## hexagonal GaN, Mn-for-Ga substitution, spin-polarized, total moment 2 μB at charge state +2 and 3 μB at charge state +1
r2SCAN meta-GGA results
mass-weighted lattice relaxation ΔQ between the +2 and +1 charge states: 1.32 amu^½ Å
maximum atomic displacement between charge states +2 and +1: 0.13 angstrom